Calculated properties

r²SCAN+rVV10 predicts that Mn₂Se₃S in Pm (at 600 K) has a frequency below which heat is carried (50%) of 67 cm-1 and a frequency below which heat is carried (90%) of 115 cm-1.
r²SCAN+rVV10 gives Si₂Te in Cmcm (at 600 K) a frequency below which heat is carried (50%) of 73 cm-1 and a frequency below which heat is carried (90%) of 208 cm-1.
r²SCAN gives AuCuS in Cmcm (at 300 K) a frequency below which heat is carried (50%) of 33 cm-1 and a frequency below which heat is carried (90%) of 143 cm-1.
r²SCAN predicts that Zr₂N₂S in P3̄m1 (at 300 K) has a frequency below which heat is carried (50%) of 114 cm-1 and a frequency below which heat is carried (90%) of 228 cm-1.
r²SCAN+U gives BaMn₃P₃O₁₂ in Imma (at 600 K) a frequency below which heat is carried (50%) of 55 cm-1 and a frequency below which heat is carried (90%) of 325 cm-1.
r²SCAN predicts that La₃BO₃N₂ in Pnma (at 300 K) has a frequency below which heat is carried (50%) of 59 cm-1 and a frequency below which heat is carried (90%) of 187 cm-1.
r²SCAN predicts that CaAgF4 in I4/mcm (at 300 K) has a frequency below which heat is carried (50%) of 52 cm-1 and a frequency below which heat is carried (90%) of 222 cm-1.
r²SCAN gives ilmenite CdSnO3 in R-3 (at 300 K) a frequency below which heat is carried (50%) of 52 cm-1 and a frequency below which heat is carried (90%) of 128 cm-1.
r²SCAN+rVV10 gives GeTeSe in P2₁/m (at 300 K) a frequency below which heat is carried (50%) of 36 cm-1 and a frequency below which heat is carried (90%) of 100 cm-1.
r²SCAN predicts that Y3ScO6 in Cmc21 (at 300 K) has a frequency below which heat is carried (50%) of 68 cm-1 and a frequency below which heat is carried (90%) of 182 cm-1.
r²SCAN gives RuAlBa₂O₆ in Fm3̄m (at 300 K) a frequency below which heat is carried (50%) of 62 cm-1 and a frequency below which heat is carried (90%) of 261 cm-1.
r²SCAN+rVV10 gives BaTe2 in I4/mcm (at 300 K) a frequency below which heat is carried (50%) of 39 cm-1 and a frequency below which heat is carried (90%) of 80 cm-1.